Within r²SCAN+rVV10, the BaReF6 (11-20) surface [R-3m] (film thickness 3.7 Å) is found to have a magnetization M of 0.38 Bohr magnetons per atom.